When RuCd2 [P4/mmm] is calculated with PBEsol, the bulk resistivity × MFP, basal plane is 11.71 10⁻¹⁶ Ω m², the ρ × λ parallel to the c axis is 15.13 10⁻¹⁶ Ω m², the Voigt-Reuss-Hill Poisson ratio ν_VRH is 0.320, the isotropic aggregate VP is 4.295 km/s, the polycrystalline transverse sound velocity is 2.212 km/s and the θD from the mean sound velocity is 268.9 K. We ran r2SCAN on NbPt3 [I4/mmm] and found that its electrical resistivity at 300 K is 16.4 uOhm cm. We ran PET-MAD-S 1.6 (machine-learned potential) on MgZn2S2Se [I-4m2] and found that its B0 is 65 GPa. We ran r2SCAN on Li2InAlSeS3 [P1] (+1.6% biaxial strain in the (001) plane, other dimensions held) (remark: without LO-TO splitting) and found that its highest phonon wavenumber at q = 0 (without LO–TO splitting) is 421 cm-1.